DFT results

Q: What does r2SCAN give for Nb at the Sn position in Cu3Sn in P6_3/mmc, no. 194 (1 of 6 replaced)?
A: The density of states within about 0.4 eV of the Fermi energy is 0.329 states/eV per atom.

Q: What does PET-MAD-S 1.6 (machine-learned potential) give for Ca2AuBi in Fm-3m?
A: The atomic volume is 27.4 Å³/atom.

Q: What does rVV10 give for CoAsO4 in C2/m (remark: without LO-TO splitting)?
A: The highest Γ-point phonon frequency is 628 cm^-1.

Task: estimate the r2SCAN result for HfIrCoGa in F-43m.
Answer: net spin moment 0.25 μ_B/atom